First-principles data

- amorphous InGaZnO4 of low density (5.53 g/cm³), O atom (bonded to 1 In and 3 Zn; 3.88 Å from the defect) at an O vacancy holding one H (charge -1; as H on metal; the missing O was bonded to 1 Ga and 3 Zn; nearest metals Zn at 2.0 Å, Ga at 2.2 Å, Zn at 2.5 Å, Zn at 2.5 Å and Zn at 2.7 Å): LAK on r2SCAN geometries (remark: such values missed their lab check; a learned potential made the glass; it may ionize in a larger cell; metals trap two of the electrons, and in HSE06 such forms are almost never as stable as charge +1) C_Q (e²qQ/h) of ¹⁷O -2.60 MHz